Computed values

La2ZnTi2O8 (P-4m2), at 600 K by r2SCAN => frequency below which phonons contribute 50% of κ_L in 100 nm grains 88 cm⁻¹, frequency below which phonons contribute 90% of κ_L in 100 nm grains 378 cm⁻¹
CuAlTeS (Cc) by r2SCAN => centre wavenumber of the strongest Raman band 233 cm⁻¹, area % of the strongest Raman peak 54, Raman scattering efficiency of the most intense mode 2600 ×10⁻⁹ per cm per sr, Raman efficiency (total) 4800 ×10⁻⁹ per cm per sr, average electronic contribution to the dielectric constant 7.49